[r²SCAN] gamma-tungsten(VI) oxide, +1.5% equibiaxial strain in (010) (remark: doubtful): hole conductivity effective mass (directional harmonic mean) = 1.588 m_e
[PBEsol] Cu2InAlSSe3 (P1): hole conductivity effective mass (directional harmonic mean) = 0.280 m_e, median ħω of optical transitions = 3.828 eV
[LDA] C12H4Cl4S4 (P2_1/c), under 1 GPa (remark: doubtful): hole conductivity effective mass (directional harmonic mean) = 5.130 m_e
[MS2] MgCd3S2Te2 (Pmm2), +0.8% equibiaxial strain in (100): hole conductivity effective mass (directional harmonic mean) = 0.324 m_e